DFT results

α-quartz GeO$_{2}$ (P3$_{1}$21), Ni-for-Ge substitution, with 16.7% nickel | LAK | M$_{tot}$ per cell: 4 μB | largest on-site spin moment: 2.113 μB
BaSF (C2/m), Cs-for-Ba substitution, 1/8 substitution | r2SCAN | M$_{tot}$ per cell: 1 μB | largest on-site spin moment: 0.111 μB
WOI$_{3}$ (P4$_{2}$/mnm), neutral interstitial Cu atom, 40 atoms per supercell | HSE06 (remark: doubtful: the run may have ended in a false, metastable or unconverged electronic or spin state) | M$_{tot}$ per cell: 4.986 μB
NbAlO$_{4}$ (F-43m), neutral Al vacancy, 24 atoms per supercell | SCAN | M$_{tot}$ per cell: 3 μB | largest on-site spin moment: 0.401 μB
GeSe2 (I-42d), Bi substituting for Ge, 1 in 16 | r2SCAN | M$_{tot}$ per cell: 1 μB | largest on-site spin moment: 0.140 μB
BiBa$_{4}$I$_{5}$ (Immm), neutral Ba vacancy (6-fold site), 30 atoms per supercell | mTASK | M$_{tot}$ per cell: 2 μB | largest on-site spin moment: 0.374 μB
CuTi2O5 (C2/c), neutral Cu vacancy, 32-atom cell | r2SCAN+rVV10 | M$_{tot}$ per cell: 1 μB | largest on-site spin moment: 0.915 μB
chalcopyrite AgAlS2 (I-42d), Y substituting for Ag, 1 in 10 | PBEsol (remark: doubtful: the moment doesn't fit the electron count, so bands are partly filled on this k-mesh) | M$_{tot}$ per cell: 1.239 μB | largest on-site spin moment: 0.307 μB
chalcopyrite ZnGeAs$_{2}$ (I-42d), Fe-for-Ge substitution, 1/8 substitution | r2SCAN | M$_{tot}$ per cell: 4 μB | largest on-site spin moment: 3.381 μB
Na3TeF (R-3m), Sb substituting for Te, 1 in 7 | PBEsol | M$_{tot}$ per cell: 1 μB | largest on-site spin moment: 0.210 μB
CuAg$_{3}$F$_{8}$ (R-3m), Zn-for-Cu substitution, 1/4 substitution | PBEsol (remark: doubtful) | M$_{tot}$ per cell: 0.489 μB | largest on-site spin moment: 0.630 μB
N$_{2}$H$_{3}$I$_{3}$ (P2$_{1}$/m), neutral H vacancy (site 1 of 2), 32 atoms per supercell | rVV10 | M$_{tot}$ per cell: 0.999 μB | largest on-site spin moment: 0.321 μB
wolframite-type VInO$_{4}$ (P2/c), Zn-for-vanadium substitution, 1/4 substitution | r2SCAN+D3(BJ)-ATM | M$_{tot}$ per cell: 3 μB | largest on-site spin moment: 0.791 μB
SrMnF6 (R-3m), S substituting for F, 1 in 24 | r2SCAN (remark: doubtful: the run may have ended in a false, metastable or unconverged electronic or spin state) | M$_{tot}$ per cell: 13 μB
MnHgF$_{6}$ (R-3), neutral F vacancy, 32 atoms per supercell | r2SCAN+rVV10 | M$_{tot}$ per cell: 13 μB | largest on-site spin moment: 3.317 μB
P2WO8 (C2/m), Si substituting for P (site 2 of 2), 1 in 8 | LDA | M$_{tot}$ per cell: 1 μB | largest on-site spin moment: 0.440 μB
Mg$_{2}$SiO$_{4}$ (Cmc2$_{1}$), Re-for-Si substitution, 1/6 substitution | LDA (remark: doubtful: the moment doesn't fit the electron count, so bands are partly filled on this k-mesh) | M$_{tot}$ per cell: 2.481 μB | largest on-site spin moment: 1.879 μB
CuMg$_{2}$TeO$_{6}$ (P1), neutral O vacancy (site 1 of 6), 30 atoms per supercell | r2SCAN | M$_{tot}$ per cell: 3 μB | largest on-site spin moment: 0.691 μB
MnRbO$_{2}$ (P-1), S-for-O substitution (site 4 of 6), 1/12 substitution | PBEsol (remark: not the ground state) | M$_{tot}$ per cell: 24 μB | largest on-site spin moment: 3.232 μB
ZnSiO$_{3}$ (Ibam), Sb-for-Si substitution, 1/12 substitution | v2-sregTM | M$_{tot}$ per cell: 1.001 μB | largest on-site spin moment: 0.198 μB
GaInLi$_{2}$S$_{4}$ (I-4), Sn-for-In substitution, 1/4 substitution | r2SCAN+D3(BJ)-ATM (remark: doubtful: the moment doesn't fit the electron count, so bands are partly filled on this k-mesh) | M$_{tot}$ per cell: 0.873 μB | largest on-site spin moment: 0.172 μB
wolframite-type ScNbO4 (P2/c), Ba substituting for Sc, 1 in 4 | r2SCAN+D3(BJ) | M$_{tot}$ per cell: 1 μB | largest on-site spin moment: 0.450 μB
AgGeTaO5 (C2/c), Pt substituting for Ag, 1 in 4 | r2SCAN | M$_{tot}$ per cell: 1 μB | largest on-site spin moment: 0.679 μB
MgSeO$_{4}$ (Pnma), Br-for-O substitution (site 3 of 3), 1/32 substitution | LDA | M$_{tot}$ per cell: 1 μB | largest on-site spin moment: 0.409 μB